DFT results

Crystal & Space group & Theory & Average volume per atom [Å^3/atom] \\
\hline
HfPd₂Cu & #139 & optB88-vdW & 15.6 \\
Ba₃NAs & #194 & HISS & 30.4 \\